r2SCAN+SOC gives an Au(Rh) center in SrRhZnIn [R3m] (substituted fraction x = 1/8) a N(E) within ~0.4 eV of E_F of 0.528 states/eV per atom.
r2SCAN predicts that a sheet of TiS5 [Cmcm] (3 layers) (remark: doubtful) has an electron work function of 5.24 eV.
MS-B86bl gives Ni2Cu3Ag3Al2 [Pm] a N(E) within ~0.4 eV of E_F of 0.561 states/eV per atom, a spin polarization ratio near the Fermi energy of -25.93 % and a maximum spin magnetic moment on a single atom of 0.429 Bohr magnetons.
HISS gives the (110) surface plane of inverse Heusler Mn2CoGa (8.0 Å thin film) a magnetic moment per atom of 2.32 Bohr magnetons per atom.
PBEsol predicts that MoRh2 [Pnma] (remark: without LO-TO splitting) has a top zone-centre optical mode of 258 cm⁻¹.
PBEsol gives PuPd2 [Fd-3m] a magnetic moment per atom of 1.81 Bohr magnetons per atom.
HSE06 predicts that a Pb(In) center in AgIn2SbTe2 [Cm] (substituted fraction x = 1/12) (remark: doubtful: it includes the strain energy of another functional's geometry) has a substitution energy of 1.02 eV.
r2SCAN predicts that Fe2CoPt [I-4m2] has a magnetic moment per atom of 2.05 Bohr magnetons per atom.